Computed values

Calculations on the dipolar dissociation (DD) channel e⁻ + Sc(SH)$_{2}$ → [SH]⁻ + [Sc(SH)]⁺ + e⁻ (gas phase) with PBE0-D3(BJ)//ωB97X-D3(BJ) (remark: not checked against measurements) yield a thermochemical reaction threshold ΔE(0 K) of 7.90 eV. Calculations on the gas-phase dissociative ionization e⁻ + SiCl3(NCO) → SiCl3⁺ + NCO + 2 e⁻ with r2SCAN-D4//ωB97X-D3(BJ) (remark: not checked against measurements) yield a thermochemical reaction threshold ΔE(0 K) of 12.81 eV. With ωB97M-V//ωB97X-D3(BJ), we obtain for the gas-phase dissociative ionization e⁻ + Ru(PhEt)(chd) → Ru(chd) + PhEt⁺ + 2 e⁻ (PhEt: ethylbenzene, chd: 1,3-cyclohexadiene) (remark: not checked against measurements) a thermochemical reaction threshold ΔE(0 K) of 11.73 eV. With r2SCAN-D4//ωB97X-D3(BJ), we obtain for the polar dissociation of an isolated SiHBrI molecule to SiHI⁺ and Br⁻ by electron impact (remark: not checked against measurements) a thermochemical reaction threshold ΔE(0 K) of 8.19 eV. Calculations on the gas-phase ion-pair formation e⁻ + SiMe2(OEt)2 → SiMe(OEt)2⁺ + CH3⁻ + e⁻ with B2GP-PLYP-D3(BJ)//ωB97X-D3(BJ) (remark: not checked against measurements) yield a thermochemical reaction threshold ΔE(0 K) of 9.70 eV. With PBE0-D3(BJ)//ωB97X-D3(BJ), we obtain for the gas-phase dissociative ionization e⁻ + SnH3Et → SnH3⁺ + C2H5 + 2 e⁻ (remark: not checked against measurements) a thermochemical reaction threshold ΔE(0 K) of 10.26 eV. With r2SCAN-D4//ωB97X-D3(BJ), we obtain for the electron-attachment-induced fragmentation of vapor-phase GeCl(OH) into Ge(OH)⁻ and neutral Cl (remark: not checked against measurements) a thermochemical reaction threshold ΔE(0 K) of 3.59 eV. With r2SCAN-D4//ωB97X-D3(BJ), we obtain for the dissociation of gas-phase InCl$_{2}$(NH$_{3}$) on electron capture into neutral Cl and a loose fragment complex of overall formula InCl(NH$_{3}$)⁻ (remark: not checked against measurements) a thermochemical reaction threshold ΔE(0 K) of 2.19 eV. Calculations on the dissociation of gas-phase GaF$_{3}$(CO) on electron capture into neutral F and a loose fragment complex of overall formula GaF$_{2}$(CO)⁻ with PBE0-D3(BJ)//ωB97X-D3(BJ) (remark: not checked against measurements) yield a thermochemical reaction threshold ΔE(0 K) of 2.52 eV. With B2GP-PLYP-D3(BJ)//ωB97X-D3(BJ), we obtain for the gas-phase dissociative electron attachment e⁻ + La(NH2)2 → La(NH2) + NH2⁻ (remark: not checked against measurements) a thermochemical reaction threshold ΔE(0 K) of 3.17 eV. With PBE0-D3(BJ)//ωB97X-D3(BJ), we obtain for the gas-phase dissociative electron attachment e⁻ + RhCp(NH3) → RhCp⁻ + NH3 (remark: not checked against measurements) a thermochemical reaction threshold ΔE(0 K) of 0.42 eV. Calculations on the loss of Cl⁻ from BClI$_{2}$ on gas-phase electron attachment to leave neutral BI$_{2}$ with PBE0-D3(BJ)//ωB97X-D3(BJ) (remark: not checked against measurements) yield a thermochemical reaction threshold ΔE(0 K) of 1.37 eV. With r2SCAN-D4//ωB97X-D3(BJ), we obtain for OH⁻ formation from Cd(OH)$_{2}$ by gas-phase DEA with loss of neutral Cd(OH) (remark: not checked against measurements) a thermochemical reaction threshold ΔE(0 K) of 1.75 eV. Calculations on the gas-phase dissociative electron attachment e⁻ + AcOMe → OAc + CH3⁻ (parent molecule: methyl acetate) with r2SCAN-D4//ωB97X-D3(BJ) (remark: not checked against measurements) yield a thermochemical reaction threshold ΔE(0 K) of 3.32 eV. With CCSD(T)//ωB97X-D3(BJ), we obtain for the gas-phase dissociative ionization e⁻ + SeH(SiMe3) → Se(SiMe3)⁺ + H + 2 e⁻ (remark: not checked against measurements) a thermochemical reaction threshold ΔE(0 K) of 11.75 eV. Calculations on the gas-phase dissociative ionization e⁻ + BFI2 → BI2⁺ + F + 2 e⁻ with CCSD(T)//ωB97X-D3(BJ) (remark: not checked against measurements) yield a thermochemical reaction threshold ΔE(0 K) of 13.64 eV.